Calculated properties

## amorphous InGaZnO4 of low density (4.75 g/cm³), O atom (bonded to 1 In, 1 Ga and 1 Zn; 3.99 Å from the defect) at interstitial H (charge -1; as a hydroxyl; nearest metals Ga at 2.4 Å, Ga at 2.5 Å, Zn at 2.5 Å, Zn at 3.2 Å and In at 3.4 Å)
r2SCAN results
remark: not checked against measurements; a learned potential made the glass; metals trap two of the electrons, and in HSE06 such forms are almost never as stable as charge +1; includes a lasting rearrangement of the glass; without the cell's charged background, about 0.2 eV higher per unit of positive charge; with the core hole its sign may differ
initial-state O 1s binding-energy shift (relative to its element's mean in the defect-free film): 0.52 eV
initial-state O 1s binding-energy shift (relative to the same atom without the defect): 0.10 eV